compound  symmetry  method  remark  magnetic moment per atom [μ_B/atom]
Ba2MgTe3  Pnma, orthorhombic  DFT-HSE06  -  0.00
CsCa2Cl5  P-1, triclinic  r²SCAN+rVV10  -  0.00
MnN  P6_3/mmc, hexagonal  DFT-r2SCAN  -  0.00
AlTaO4  I4_1md, tetragonal  DFT-HSE06  -  0.00
Sc3O  R-3m, rhombohedral  DFT-r2SCAN  the magnetic order is undecided  0.20
CaPbI4  C2/m, monoclinic  r²SCAN+rVV10  -  0.00
Hf2PdN  P4/nmm  DFT-r2SCAN  -  0.00
La15MoO16Se3S8Cl  Pm, monoclinic  DFT-r2SCAN  the magnetic order is undecided  0.09
PdAu3Re4N8  P6_3/mmc, hexagonal  DFT-r2SCAN  -  0.00
TlHo2(AsO4)3  Fddd, orthorhombic  r²SCAN+rVV10  4f moments left out  0.00
CoReN2  Pmm2, orthorhombic  DFT-r2SCAN  the magnetic order is undecided  0.50
Sc5Ni2Sb  I4/mcm, tetragonal  DFT-r2SCAN  the magnetic order is undecided  0.05
La3GeN  Cmcm, orthorhombic  r²SCAN+rVV10  -  0.00
SrRuSb2  Cmcm  DFT-r2SCAN  -  0.00
MgZrBr3  C2/m, monoclinic  DFT-r2SCAN  -  0.00
ScHf  P-6m2, hexagonal  DFT-r2SCAN  -  0.00
GaBF4  P213  DFT-r2SCAN  -  0.00
fergusonite LaNbO4  -  r²SCAN+rVV10  -  0.00
Cd(SH)Br  P6_3mc, hexagonal  r²SCAN+rVV10  -  0.00
Lu2BiInS6  C2/m  r²SCAN+rVV10  -  0.00
Zn15Hf16GeO48  R3, rhombohedral  DFT-r2SCAN  -  0.00
AlP  Pbca, orthorhombic  DFT-r2SCAN  -  0.00
W2NiPt3  C2/m, monoclinic  DFT-r2SCAN  the magnetic order is undecided  0.10
Fe5RhB2O12  P21/m  r²SCAN+U  -  0.00